Task: estimate the PBEsol+D3 result for InGaPSb (Ima2).
Answer: volume 26.9 Å³ per atom

Q: What does GFN1-xTB (tight binding) give for AlGa₄As₅ (R3m, #160)?
A: The elastic Debye temperature is 286.2 K.